[rev-vdW-DF2//r2SCAN+rVV10] 4H-SiC(000-1):H (1 ML H on the top C layer) after substitution of 6.1 H nm⁻² by Cl, reaction H(surface) + 1/2 Cl2(g) → Cl(surface) + 1/2 H2(g), 0.98 nm² supercell (remark: r2SCAN+rVV10 missed its lab check on metals; on the hexagonally stacked one of this polytype's two terraces): coverage-averaged reaction energy, 0 → this coverage = -0.05 eV